DFT results

We ran r2SCAN on Sc2Ru3Al (space group Cmmm) and found that its Sc 3d orbital occupancy per atom is 1.8, its normalized first moment of the occupied Sc 3d projected density of states about EF is -1.95 eV, its Ru 4d orbital occupancy per atom is 7.6, its normalized first moment of the occupied Ru 4d projected density of states about EF is -1.78 eV, its Al 3p orbital occupancy per atom is 2.1 and its normalized first moment of the occupied Al 3p projected density of states about EF is -3.01 eV.

When KRuAsO₆ (space group P312, trigonal) is calculated with r2SCAN, the K 3p orbital occupancy per atom is 6.0, the barycentre of the filled part of the K 3p band referenced to the valence band edge Ev is -11.76 eV, the Ru 4d orbital occupancy per atom is 5.5, the barycentre of the filled part of the Ru 4d band referenced to the valence band edge Ev is -4.74 eV, the As 4s orbital occupancy per atom is 0.7 and the barycentre of the filled part of the As 4s band referenced to the valence band edge Ev is -9.62 eV.

When Sr₂Pd₄CuGa₃ (space group P4̄m2, tetragonal) is calculated with r2SCAN, the Pd 4d orbital occupancy per atom is 9.4, the normalized first moment of the occupied Pd 4d projected density of states about EF is -3.35 eV, the Cu 3d orbital occupancy per atom is 9.8, the normalized first moment of the occupied Cu 3d projected density of states about EF is -2.46 eV, the Ga 4s orbital occupancy per atom is 1.4 and the normalized first moment of the occupied Ga 4s projected density of states about EF is -6.53 eV.

When La₂Au₁₅Sn₂ (space group R3̄m, rhombohedral) is calculated with r2SCAN, the Sn 5s orbital occupancy per atom is 1.6, the normalized first moment of the occupied Sn 5s projected density of states about EF is -7.22 eV, the Sn 5p orbital occupancy per atom is 2.8 and the normalized first moment of the occupied Sn 5p projected density of states about EF is -3.55 eV.

We ran r²SCAN+U+rVV10 on TlAgFeBr₄ (space group I4̄, tetragonal) and found that its Tl 6s orbital occupancy per atom is 2.0, its barycentre of the filled part of the Tl 6s band referenced to the valence band edge Ev is -3.78 eV, its Tl 6p orbital occupancy per atom is 0.8, its Ag 4d orbital occupancy per atom is 9.9, its barycentre of the filled part of the Ag 4d band referenced to the valence band edge Ev is -2.14 eV and its Fe 3d orbital occupancy per atom is 6.2.

When RbGdF₄ (space group P4/mmm, tetragonal) is calculated with r2SCAN, the F 2p orbital occupancy per atom is 5.6 and the barycentre of the filled part of the F 2p band referenced to the valence band edge Ev is -1.60 eV.

We ran r²SCAN+rVV10 on C₆H₁₂N₂O₈ (space group P2₁/c, monoclinic) and found that its C 2p orbital occupancy per atom is 2.1, its barycentre of the filled part of the C 2p band referenced to the valence band edge Ev is -5.58 eV, its H 1s orbital occupancy per atom is 0.5, its barycentre of the filled part of the H 1s band referenced to the valence band edge Ev is -6.36 eV, its O 2p orbital occupancy per atom is 4.7 and its barycentre of the filled part of the O 2p band referenced to the valence band edge Ev is -3.24 eV.

We ran r²SCAN+rVV10 on AgRh₄Te₈ (space group F4̄3m, cubic) and found that its Te 5p orbital occupancy per atom is 4.1 and its normalized first moment of the occupied Te 5p projected density of states about EF is -3.23 eV.

When HgCrIO₆ (space group P312, trigonal) is calculated with r2SCAN, the O 2p orbital occupancy per atom is 4.9 and the barycentre of the filled part of the O 2p band referenced to the valence band edge Ev is -3.77 eV.

We ran r2SCAN on Sc₆SnSe₅ (space group C2/m, monoclinic) and found that its Sc 3d orbital occupancy per atom is 1.9, its normalized first moment of the occupied Sc 3d projected density of states about EF is -3.12 eV, its Sn 5s orbital occupancy per atom is 1.4, its normalized first moment of the occupied Sn 5s projected density of states about EF is -8.05 eV, its Sn 5p orbital occupancy per atom is 3.4 and its normalized first moment of the occupied Sn 5p projected density of states about EF is -2.28 eV.

We ran r2SCAN on Sc4CoNi2Cu (space group R-3m) and found that its Sc 3d orbital occupancy per atom is 2.0, its normalized first moment of the occupied Sc 3d projected density of states about EF is -2.02 eV, its Co 3d orbital occupancy per atom is 7.9, its normalized first moment of the occupied Co 3d projected density of states about EF is -2.02 eV, its Ni 3d orbital occupancy per atom is 8.8 and its normalized first moment of the occupied Ni 3d projected density of states about EF is -2.19 eV.

We ran r2SCAN on La₂Ni₃RhSi₄ (space group P4̄m2, tetragonal) and found that its Rh 4d orbital occupancy per atom is 8.3, its normalized first moment of the occupied Rh 4d projected density of states about EF is -3.23 eV, its Si 3p orbital occupancy per atom is 2.9 and its normalized first moment of the occupied Si 3p projected density of states about EF is -3.38 eV.

When RaU(PO₄)₂ (space group C2/c, monoclinic) is calculated with r²SCAN+U, the O 2p orbital occupancy per atom is 5.0 and the barycentre of the filled part of the O 2p band referenced to the valence band edge Ev is -3.95 eV.

When Ba₅Ta₂O₉Cl₂ (space group P6₃/mmc, hexagonal) is calculated with r2SCAN, the Ba 5p orbital occupancy per atom is 5.9, the barycentre of the filled part of the Ba 5p band referenced to the valence band edge Ev is -10.91 eV, the Ta 5d orbital occupancy per atom is 2.5, the barycentre of the filled part of the Ta 5d band referenced to the valence band edge Ev is -3.14 eV, the O 2p orbital occupancy per atom is 5.1 and the barycentre of the filled part of the O 2p band referenced to the valence band edge Ev is -1.78 eV.

When Tl2CO3 (space group C2/m) is calculated with r²SCAN+rVV10, the O 2p orbital occupancy per atom is 4.7 and the barycentre of the filled part of the O 2p band referenced to the valence band edge Ev is -3.27 eV.

We ran r2SCAN on Ag₅Zn (space group P6̄2m, hexagonal) and found that its Ag 4d orbital occupancy per atom is 9.9, its normalized first moment of the occupied Ag 4d projected density of states about EF is -4.90 eV, its Zn 3d orbital occupancy per atom is 10 and its normalized first moment of the occupied Zn 3d projected density of states about EF is -7.62 eV.

When BaCuSi₂P₃ (space group P2₁/m, monoclinic) is calculated with r2SCAN, the Ba 5p orbital occupancy per atom is 6.0, the barycentre of the filled part of the Ba 5p band referenced to the valence band edge Ev is -13.71 eV, the Cu 3d orbital occupancy per atom is 9.8, the barycentre of the filled part of the Cu 3d band referenced to the valence band edge Ev is -2.67 eV, the Si 3p orbital occupancy per atom is 2.5 and the P 3p orbital occupancy per atom is 4.1.

When Nb₆Ni₁₆Si₇ G phase is calculated with r2SCAN, the Nb 4d orbital occupancy per atom is 4.3, the normalized first moment of the occupied Nb 4d projected density of states about EF is -2.88 eV, the Ni 3d orbital occupancy per atom is 8.9, the normalized first moment of the occupied Ni 3d projected density of states about EF is -2.56 eV, the Si 3p orbital occupancy per atom is 3.2 and the normalized first moment of the occupied Si 3p projected density of states about EF is -4.74 eV.

We ran r2SCAN on TbFe₄Al₉Si₆ (space group P4₂/nmc, tetragonal) and found that its Tb 5d orbital occupancy per atom is 2.6, its normalized first moment of the occupied Tb 5d projected density of states about EF is -3.26 eV, its Fe 3d orbital occupancy per atom is 7.2, its normalized first moment of the occupied Fe 3d projected density of states about EF is -1.72 eV, its Al 3p orbital occupancy per atom is 2.1 and its normalized first moment of the occupied Al 3p projected density of states about EF is -4.38 eV.

When Sr₂MgPd₃Zn₄ (space group P4̄m2, tetragonal) is calculated with r2SCAN, the Pd 4d orbital occupancy per atom is 9.7, the normalized first moment of the occupied Pd 4d projected density of states about EF is -3.03 eV, the Zn 3d orbital occupancy per atom is 10 and the normalized first moment of the occupied Zn 3d projected density of states about EF is -7.38 eV.

We ran r2SCAN on K₂SiO₂(NH₂)₂ (space group P2₁/c, monoclinic) and found that its K 3p orbital occupancy per atom is 6.0, its barycentre of the filled part of the K 3p band referenced to the valence band edge Ev is -12.02 eV, its Si 3p orbital occupancy per atom is 1.1, its barycentre of the filled part of the Si 3p band referenced to the valence band edge Ev is -3.69 eV, its O 2p orbital occupancy per atom is 5.2 and its barycentre of the filled part of the O 2p band referenced to the valence band edge Ev is -1.35 eV.

When PuI₂Cl (space group Immm, orthorhombic) is calculated with r²SCAN+rVV10, the Pu 6d orbital occupancy per atom is 1.9, the Pu 5f orbital occupancy per atom is 5.3, the barycentre of the filled part of the Pu 5f band referenced to the valence band edge Ev is -0.64 eV, the I 5p orbital occupancy per atom is 5.2, the barycentre of the filled part of the I 5p band referenced to the valence band edge Ev is -2.08 eV and the Cl 3p orbital occupancy per atom is 5.3.

When Ba₄Pd₂Ag (space group Cm, monoclinic) is calculated with r2SCAN, the Ba 5p orbital occupancy per atom is 6.0, the normalized first moment of the occupied Ba 5p projected density of states about EF is -14.27 eV, the Pd 4d orbital occupancy per atom is 9.7, the normalized first moment of the occupied Pd 4d projected density of states about EF is -2.67 eV, the Ag 4d orbital occupancy per atom is 9.9 and the normalized first moment of the occupied Ag 4d projected density of states about EF is -4.97 eV.

We ran r2SCAN on ScHfCu₂Al₄ (space group Amm2, orthorhombic) and found that its Al 3p orbital occupancy per atom is 2.5 and its normalized first moment of the occupied Al 3p projected density of states about EF is -3.55 eV.